[r2SCAN meta-GGA] Ni₃Zr/amorphous zirconia interface (remark: a learned potential made the glass; this method failed a lab check: effective work function on HfO₂): effective gate work function φm,eff = 3.995 eV
[r2SCAN meta-GGA] BeNb/amorphous hafnium oxide interface (remark: a learned potential made the glass): Φm,vac (separated metal slab) = 3.905 eV, unrelaxed work of separation = 3.162 J/m2
[r²SCAN+rVV10] Ni(001) on Nb2O5(110) (B-type pentoxide structure): vertical distance across the interface = 1.53 Å
[r2SCAN meta-GGA] Ba₃Lu/amorphous alumina interface (remark: a learned potential made the glass): Φm,vac (separated metal slab) = 2.333 eV
[r²SCAN+rVV10] Nb₄N₅(100) on a technetium(10-10) substrate: W_sep = 3.21 J/m2, shortest interatomic distance across the interface = 1.98 Å, interfacial contact potential = -0.13 eV
[r2SCAN meta-GGA] holmium/α-Ga₂O₃(11-20) interface: γ_int = -8.70 J/m2
[r²SCAN with HSE06 band edges] Ti₂AlN/germanium(111) interface (remark: this method failed its lab check): electron Schottky barrier = 0.42 eV, hole Schottky barrier = 0.23 eV
[r²SCAN with HSE06 band edges] Pd₅In₃/germanium(001) interface (remark: this method failed its lab check): electron Schottky barrier = 0.64 eV, hole Schottky barrier = 0.01 eV